DFT results

With HSE06 ΔSCF on r2SCAN+rVV10 geometries, we obtain for a C atom (bonded to 2 H and 2 C) of intact adsorbed (3-aminopropyl)triethoxysilane on OH-terminated amorphous Al₂O₃ (7.2 OH nm⁻²) (surface concentration Γ = 0.45 nm⁻²) (remark: not checked against measurements; one small patch, and a learned potential made the glass; the surface is metastable, as it has a lower form) a core-level C 1s binding-energy shift (relative to C bonded to 2 H and 2 C in gaseous APTES) of 0.09 eV.
With B3LYP-D4/C-PCM, we obtain for transition state 3 in the aqueous-phase Ga–As scission of the GaAs model cluster Ga(OH)₂(H₂O)-AsH₂ by H₃PO₄ (4 further explicit waters, etchant at 1 mol/L, a path on which the metal first binds the new group; at this point: Ga-As breaks) an imaginary frequency magnitude of 52 1/cm.
Calculations on an In atom (bonded to 4 O; to 5 O without the defect; 3.96 Å from the defect) at an O vacancy (charge +2; the missing O was bonded to 1 In and 3 Zn; nearest metals Zn at 2.3 Å, In at 2.3 Å, Zn at 2.6 Å, Zn at 2.7 Å and Zn at 2.7 Å) in amorphous oxide of In and Zn in the atomic ratio 1:3 with DFT (r2SCAN) (remark: such values missed their lab check, which had only other elements; a learned potential made the glass) yield a C_Q(¹¹⁵In) of -271 MHz and a quadrupolar asymmetry parameter ηQ of 0.53.
With rev-vdW-DF2, we obtain for Hf(cyclo[CCHCHCHCH])Cl adsorbed on Hf/N-terminated HfN(100) a sum of net atomic Bader charges over the adsorbate of -0.58 e, a work function change upon adsorption at one adsorbate per 1.03 nm² of 0.66 eV and a highest-frequency harmonic mode of the adsorbate of 3127 1/cm.
Calculations on In_P near the interface of pseudomorphic In₀.₅Ga₀.₅As on InP(001) (8.1 Å from interface 1 on the InP side, site with 4 In neighbors) with hybrid DFT (HSE06) (remark: one site in one model; this method missed its lab check) yield a Fermi contact coupling of 115In at the atom carrying the most spin, charge state +1 of -185.5 MHz.
Calculations on the phosphorus–vacancy pair (V_Ge–P_Ge) in germanium (total spin moment of 1 μB in the -2 charge state and 0 μB in the -3 charge state) with hybrid DFT (HSE06) (remark: less sure for a partly filled level) yield a (3-/2-) triple acceptor level above the valence band of 0.59 eV and a (3-/2-) triple acceptor level below the conduction band of 0.20 eV.
Calculations on an O atom (bonded to 1 In and 2 Ga; 3.33 Å from the defect) at an O vacancy holding one H (charge +1; as H on metal; the missing O was bonded to 1 In and 2 Ga; nearest metals Ga at 1.7 Å, In at 2.2 Å, Ga at 2.8 Å, Ga at 3.0 Å and Ga at 3.3 Å) in amorphous oxide of In and Ga in the atomic ratio 1:5 with DFT (r2SCAN) (remark: such values missed their lab check; a learned potential made the glass; includes a lasting rearrangement of the glass) yield a ¹⁷O NMR quadrupolar coupling parameter C_Q of 6.10 MHz and a quadrupolar asymmetry parameter ηQ of 0.04.
With HSE06 ΔSCF on r2SCAN+rVV10 geometries, we obtain for a surface Hf atom (bonded to 5 O and F, and to Cl of the adsorbate; 3.4 Å below the adsorbate-free surface's top heavy atom) beside intact adsorbed AlCl3 on amorphous HfO₂ surface with F at an areal density of 6.7 atoms/nm² (surface concentration Γ = 0.84 nm⁻²) (remark: its lab check passed, but had no case like this; one small patch, and a learned potential made the glass; the surface is metastable, as it has a lower form; less sure for a transition metal in a compound) a Hf 4f7/2 CLS relative to the substrate component of 0.63 eV.